Simulation summary

## Au in Fm-3m, (111) slab, 9.4 Å film
PBEsol results
specific surface energy: 0.98 J/m²
experimental value: Au (fcc, Fm-3m): mean surface energy 1.4 J/m² (solid surface tension)

## NbW2CrP2 in P4mm, (110) slab, 9.0 Å film
PBEsol results
remark: doubtful: it includes the strain energy of another functional's geometry
specific surface energy: 2.07 J/m²

## TaMo in Cmmm, (100) surface, 8.0 Å film
r2SCAN results
remark: doubtful: it includes the strain energy of another functional's geometry
specific surface energy: 3.39 J/m²

## GeSb2Se2Te2 in R-3m, (10-11) surface, 7.1 Å film
r2SCAN results
specific surface energy: 0.14 J/m²